Calculated properties

Crystal & Space group & System & Method & ΔE_sub [eV] \\
\hline
Ca5Ag2Cd & Fmmm & In substituting for Ag, 1 in 8 & SevenNet-l3i5 (machine-learned potential) & -0.15 \\